DFT results

PBE gives Al₂YLaO₆ [P4/mmm] (remark: doubtful) an orientationally averaged effective hole mass (harmonic average) of 0.855 mₑ. SevenNet-0 (machine-learned potential) predicts that A15 Ta3Au [Pm-3n] (+3% biaxial strain in the (110) plane) has a total energy per atom referenced to zero strain of 18.60 meV/atom and an average of the two in-plane principal stresses (tension taken as positive) of 5.404 GPa. r2SCAN+SOC gives a nanosheet of PbSeO₃ (isotropic in-plane strain of -1.5%) (remark: doubtful) an effective mass of electrons of 2.19 mₑ. LDA predicts that Mo₂NbReS₈ [P6̄m2] has an electronic DOS in a window of about ±0.4 eV centered on the Fermi energy of 0.411 states/eV per atom and a highest spin moment of any atom of 0.003 μB.